Simulation summary

With r²SCAN, we obtain for rhombohedral GaS (space group R-3m) (+2.4% strain along [11-20], no Poisson relaxation) a directional harmonic mean hole mass ⟨1/m<sub>h</sub>*⟩⁻¹ of 0.539 m₀.
Calculations on Ta2MoGe2Si4 (space group C2) (at 9 GPa) with GGA-PBEsol yield a volume per atom of 13.9 A^3/atom.
Calculations on MgZr3Ir2NiIn2 (space group Amm2) with AM05 yield a density of states within about 0.2 eV of the Fermi energy of 0.636 states/eV per atom.
Calculations on Nb6AgPd3 (space group Amm2) with GGA-PBEsol yield a density of states within about 0.2 eV of the Fermi energy of 0.774 states/eV per atom, an isotropic shear modulus μ (Hill approximation) of 62.66 GPa, a VRH Young's modulus of 169.3 GPa, a Poisson's ratio (Voigt–Reuss–Hill average) of 0.351, an isotropic aggregate V<sub>P</sub> of 5.261 km s⁻¹ and a shear sound speed (polycrystalline) of 2.520 km s⁻¹.
With r²SCAN, we obtain for hexagonal Ni<sub>3</sub>C (space group P6<sub>3</sub>22) a density of states within about 0.2 eV of the Fermi energy of 0.616 states/eV per atom.
Calculations on Mo₂CrVC₂N₂ (space group P3̄m1, No. 164) with GGA-PBEsol yield a volume per atom of 9.1 A^3/atom.
With GGA-PBEsol, we obtain for monoclinic Mn<sub>2</sub>HfZr<sub>2</sub>S<sub>8</sub> (space group C2/m) a volume per atom of 20.2 A^3/atom.
Calculations on rhombohedral Ga<sub>4</sub>C<sub>3</sub> (space group R-3m) (in the Al<sub>4</sub>C<sub>3</sub> lattice) with HSE yield a computed direct gap E<sub>g</sub>,dir of 2.570 eV.
Calculations on rhombohedral Ag<sub>2</sub>MnSeO<sub>6</sub> (space group R3) (parallel (FM) spin order) with MVS yield a maximum local spin moment of 3.074 μB.
With r²SCAN, we obtain for hexagonal Ta<sub>2</sub>Nb<sub>2</sub>TiN<sub>5</sub> (space group P-6m2) a volume per atom of 10.6 A^3/atom.
Calculations on tetragonal LaAg<sub>4</sub>Al<sub>2</sub> (space group I4/mmm) with GGA-PBEsol yield a density of states within about 0.2 eV of the Fermi energy of 0.412 states/eV per atom.
Calculations on Ti15Ru (space group Pm-3m) with PET-OMat-S (machine-learned potential) yield a min. optical phonon freq. at Γ (imag. as negative) of -123.2 cm-1.